r2SCAN+rVV10 predicts that MoTeS [R3m] has a ΔH$_f$ of -0.59 eV atom⁻¹.